Computed values

According to r²SCAN, migration of the Al_Nb–v_Nb pair in bcc Nb [Im-3m] has a migration barrier (in all three dimensions) of 0.82 eV, a top of the highest hop in which the guest moves of 0.82 eV, an activation energy of diffusion of 3.31 eV, a vacancy formation energy of 2.82 eV and a solute-vacancy binding energy (positive if they attract) of 0.34 eV.

At the r2SCAN with HSE06 band edges level, the point defect Cl_O in Sr3B6O11F2 [P2_1] (position 2a, x/a = 0.05, y/b = 0.48, z/c = 0.45) shows an emission width at 300 K (hole capture at charge -1) of 1.11 eV.

According to r2SCAN+rVV10, a randomly mixed alloy of CuAlxGa1−xTe2 (x = 0.25) [I-42d] has a volume of 27 Å³/atom.

According to HSE, Cu2MoO4(SeO3) [P21/c] has a calculated layer band gap of 3.91 eV.

According to HSE, trirutile-type Bi2MgO6(110) (terminated by 3 O, with Bi4Mg2O6 beneath, from the bulk band edges) has an ionization energy of 8.9 eV.

According to r²SCAN, the point defect Va_Si^{0} in Ta2V3Si [P6_3/mmc] (μ_Si at the Si-rich limit) (remark: ends as V on Si's site beside a vacancy of V) has a formation energy of 3.9 eV.

At the r2SCAN with HSE06 band edges level, the point defect H_i in tri-alpha-PbO2-type ZnTa2O6 (at the chemical potential limit most favorable to the defect) (remark: further charges may be stable) shows a formation energy with Fermi level in mid gap of -0.31 eV.

According to r²SCAN, migration of the Sc_Ga–v_Ga pair in wurtzite GaN [P6_3mc] (q=-3) has a migration barrier (within the (0 0 1) plane) of 2.25 eV, a top of the highest hop in which the guest moves of 1.57 eV and a upper bound on the migration barrier (in all three dimensions) of 2.35 eV.

At the HSE level, La3NbO7(110) [C222_1] (O-terminated, with 2 O beneath, from the bulk band edges) shows an electron affinity of 2.0 eV.

At the HSE level, Y2P4O13(110) [C222_1] (terminated by O (out of YPO2), with O, YPO (out of YPO2) and O beneath, from the bulk band edges) shows an ionization energy of 9.4 eV.

According to r²SCAN, Hg2GeO4(111) [Fddd] (Hg-terminated, with O beneath) has an outer atoms move out from slab middle (Hg) of -0.71 Å.

According to r2SCAN+rVV10, the (110) surface of La3InTe6 [Cmc21] (ending in Te over LaTe) has a tensile surface stress averaged over directions of 0.3 N/m.